First-principles data

TaMoCuPt (space group Pmmm) by WC -> electronic density of states near the Fermi level (within about 0.2 eV) 0.927 states/eV per atom, average electron speed at the Fermi level 3.805 10⁵ m/s
silicon dioxide (space group No. 9), +1.6% biaxial strain parallel to (010) by HSE06 -> calculated VBM–CBM gap 7.4 eV; vs observed: unstrained SiO2 (quartz, P3121): band gap = 9.0 eV (approximate)
BeCu2SnTe4 (space group I-4), -1.6% uniaxial strain along [100] by GGA-PBEsol -> average volume per atom 26 A^3/atom
calcium tungsten oxide (space group No. 13), +0.8% biaxial strain parallel to (100) by r²SCAN+rVV10 -> calculated VBM–CBM gap 3.8 eV
Ba2InPO6 (space group No. 225), +1.5% biaxial strain parallel to (001) by HSE06 -> calculated E_g (direct) 2.088 eV, total energy per atom referenced to zero strain 4.577 meV per atom, average in-plane stress (tensile positive) 3.878 GPa
Li3SbTe4 (space group No. 121) by r²SCAN+D3(BJ)-ATM -> lowest q = 0 optical phonon frequency ν_opt (minus sign if imaginary) 30.54 cm⁻¹
magnesium indium selenide (space group No. 121), +1.6% biaxial strain parallel to (110) by HISS -> lowest q = 0 optical phonon frequency ν_opt (minus sign if imaginary) 68.52 cm⁻¹
GaAl3N2P2 (space group P3m1), +4.5% biaxial strain in the (0001) plane, other dimensions held by MACE-MPA-0 (machine-learned potential) -> total energy per atom referenced to zero strain 38.77 meV per atom, average in-plane stress (tensile positive) 8.227 GPa
RuCu8 (space group I4/mmm), at 3 GPa by N12 -> electronic density of states near the Fermi level (within about 0.2 eV) 0.644 states/eV per atom
Cs2Ca2SbBi (space group No. 99) by HISS+SOC -> elastic constant C13 11.39 GPa, elastic constant C33 26.24 GPa, elastic constant C44 5.95 GPa, polycrystalline Poisson's ratio ν (Hill average) 0.269, longitudinal wave speed c_L in a polycrystal 2.669 km/s, transverse acoustic velocity v_T in polycrystalline form 1.501 km/s
Sn2Pb2S2TeSe (space group No. 6), +2.4% strain along the [100] axis, no transverse cell relaxation by DD-RSH-CAM -> calculated E_g (direct) 1.330 eV
MgAl2GeO6 (space group No. 146) by B3PW91 -> calculated E_g (direct) 6.746 eV